formula, space group, system, theory, remark, result
LaSF, P4/nmm, holes, HSE06+SOC, -, peak relaxation-time-normalized power factor at 300 K 11 ×10¹⁰ W/(m K² s); peak relaxation-time-normalized power factor at 600 K 35 ×10¹⁰ W/(m K² s); peak relaxation-time-normalized power factor at 900 K 62 ×10¹⁰ W/(m K² s)
CrVO4-type InPO4, Cmcm, electrons, r2SCAN+SOC, -, peak relaxation-time-normalized power factor at 300 K 2.6 ×10¹⁰ W/(m K² s); peak relaxation-time-normalized power factor at 600 K 7.1 ×10¹⁰ W/(m K² s); peak relaxation-time-normalized power factor at 900 K 13 ×10¹⁰ W/(m K² s)
Mg(HSeO3)2, P21/c, electrons, r2SCAN+SOC, -, peak relaxation-time-normalized power factor at 300 K 6.1 ×10¹⁰ W/(m K² s); peak relaxation-time-normalized power factor at 600 K 14 ×10¹⁰ W/(m K² s); peak relaxation-time-normalized power factor at 900 K 21 ×10¹⁰ W/(m K² s)
LaCuSe2, P21/c, holes, HSE06+SOC, -, peak relaxation-time-normalized power factor at 300 K 4.3 ×10¹⁰ W/(m K² s); peak relaxation-time-normalized power factor at 600 K 14 ×10¹⁰ W/(m K² s); peak relaxation-time-normalized power factor at 900 K 24 ×10¹⁰ W/(m K² s)
H6Li2Pt, Fm-3m, electron transport, r2SCAN+SOC, -, peak relaxation-time-normalized power factor at 300 K 8.4 ×10¹⁰ W/(m K² s); peak relaxation-time-normalized power factor at 600 K 24 ×10¹⁰ W/(m K² s); peak relaxation-time-normalized power factor at 900 K 42 ×10¹⁰ W/(m K² s)
GeSi3, P-4m2, p-type carriers, r2SCAN+SOC, "The undoped crystal's own electrons and holes change the coefficient by 10 μV/K or more up to 10¹⁸ per cm³ at 600 K and up to 10¹⁹ at 900 K, and the second set's often at heavier doping and lower temperature too. Those values hang on the gap, and on giving electrons and holes the same relaxation time. r2SCAN usually makes a gap too narrow. HSE06 gives these bands a gap of 0.89 eV", peak relaxation-time-normalized power factor at 300 K with S at least 100 μV K⁻¹ in absolute value 12 ×10¹⁰ W/(m K² s)
tetragonal BaMoO4, -, p-type carriers, r2SCAN+SOC, -, peak relaxation-time-normalized power factor at 300 K 20 ×10¹⁰ W/(m K² s); peak relaxation-time-normalized power factor at 600 K 23 ×10¹⁰ W/(m K² s); peak relaxation-time-normalized power factor at 900 K 22 ×10¹⁰ W/(m K² s)
Cs2Se4Si, C2/m, p-type carriers, HSE06+SOC, -, peak relaxation-time-normalized power factor at 300 K 11 ×10¹⁰ W/(m K² s); peak relaxation-time-normalized power factor at 600 K 16 ×10¹⁰ W/(m K² s); peak relaxation-time-normalized power factor at 900 K 17 ×10¹⁰ W/(m K² s)